First-principles data

Q: What does DFT (LDA) give for Ta3NbMo4 in Im-3m (remark: doubtful: it includes the strain energy of another functional's geometry)?
A: The energy of mixing from Ta3Mo5 and Ta3Nb5 in the Im-3m structure is -47.90 meV/atom.